Calculations on LiBiCl<sub>4</sub> (Cmmm) with AFQMC on cohesion (with the RPA's size correction) yield an E<sub>coh</sub> (AFQMC) of 3.04 eV atom⁻¹ and a correlation share of E<sub>coh</sub> of 42.6 %.

Calculations on NbRuB<sub>3</sub> (Cmcm) with derived from VASP (r2SCAN) and from the RPA on formation and cohesion (on r2SCAN's orbitals) yield a RPA–DFT formation energy discrepancy of 0.03 eV atom⁻¹.

With DFT-r2SCAN, we obtain for BaCa<sub>2</sub>MgSi<sub>2</sub>O<sub>8</sub> (P-3) a formation energy of -3.27 eV atom⁻¹.

With DFT-r2SCAN, we obtain for HfMnGe (P-62m) an average volume per atom of 16.6 Å^3/atom.

With r2SCAN+rVV10, we obtain for Sc<sub>4</sub>SbTe<sub>3</sub> (1 0 0) (I4/mmm) a γ<sub>surf</sub> of 0.61 J m⁻².

Calculations on Sc<sub>2</sub>CoZn (P4/mmm) with DFT-r2SCAN yield a formation energy of -0.38 eV atom⁻¹.

Calculations on Cu<sub>2</sub>Te<sub>3</sub> (1 1 2) (C2/m) with r2SCAN+rVV10 yield a work function of 4.99 eV.

With DFT-r2SCAN, we obtain for CaCd<sub>2</sub>Al (Cmcm) a magnetic moment of 0.00 μB per atom.